Ti4Ta3NbC8 (space group P-1); r2SCAN+rVV10; density of states N(E) averaged over approximately EF ± 0.4 eV 0.289 states/eV per atom
CaRh2B2 (space group Fddd), neutral calcium vacancy, supercell of 30 atoms; PBEsol; density of states N(E) averaged over approximately EF ± 0.4 eV 0.219 states/eV per atom
Ru3Co3Ge2Si4 (space group Amm2), neutral ruthenium vacancy (next to 2 Co, 4 Ge, 4 Ru and 4 Si), supercell of 36 atoms; optB88-vdW; density of states N(E) averaged over approximately EF ± 0.4 eV 0.540 states/eV per atom; degree of spin polarisation around EF 2.84 %; total spin magnetic moment of the cell 5.035 Bohr magnetons; largest on-site spin moment 0.672 Bohr magnetons
AuSb4Te7 (space group P-3m1), lead replacing antimony (site 2 of 2), substituted fraction x = 1/12; rVV10; density of states N(E) averaged over approximately EF ± 0.4 eV 0.458 states/eV per atom
SrYPt2P2 (space group P-3m1); HSE06; density of states N(E) averaged over approximately EF ± 0.4 eV 0.204 states/eV per atom
Zr6Al2InN3 (space group Cmcm); vdW-DF-cx; density of states N(E) averaged over approximately EF ± 0.4 eV 0.384 states/eV per atom
Ba2Pt4Ga3Sb (space group C222), zinc replacing platinum (site 1 of 3), substituted fraction x = 1/12; PBEsol; density of states N(E) averaged over approximately EF ± 0.4 eV 0.421 states/eV per atom
Y4Ag3Ga (space group R-3m); HISS; density of states N(E) averaged over approximately EF ± 0.4 eV 0.542 states/eV per atom
La3HfSb5 (space group P6_3/mcm), calcium replacing lanthanum, substituted fraction x = 1/12; r²SCAN (remark: doubtful: the average over energy may be far from the value at the Fermi level itself, and can even change the other way); density of states N(E) averaged over approximately EF ± 0.4 eV 0.318 states/eV per atom
NiCu3Ag3Zn (space group Amm2); WC; density of states N(E) averaged over approximately EF ± 0.4 eV 0.379 states/eV per atom
AuIn (space group P6_3/mmc); TM; density of states N(E) averaged over approximately EF ± 0.4 eV 0.404 states/eV per atom
Pd7ZnSb2As2 (space group C2/m), Al substituting for Zn, 1 in 4; PBEsol; density of states N(E) averaged over approximately EF ± 0.4 eV 0.439 states/eV per atom
Ti3InAl2 (space group P4/mmm), Nb substituting for Ti (next to 8 Al and 4 Ti), 1 in 12; optB88-vdW; density of states N(E) averaged over approximately EF ± 0.4 eV 0.830 states/eV per atom
Sr2HfBiO6 (space group C2/m); optPBE-vdW (remark: doubtful: the average over energy may be far from the value at the Fermi level itself, and can even change the other way); density of states N(E) averaged over approximately EF ± 0.4 eV 0.210 states/eV per atom
1T-titanium diselenide, hafnium replacing titanium, 25% Hf substitution; r2SCAN+D3(BJ); density of states N(E) averaged over approximately EF ± 0.4 eV 0.242 states/eV per atom
Ti2Sn (space group P6_3/mmc); rMS-RPBEl (remark: doubtful: the average over energy may be far from the value at the Fermi level itself, and can even change the other way); density of states N(E) averaged over approximately EF ± 0.4 eV 0.844 states/eV per atom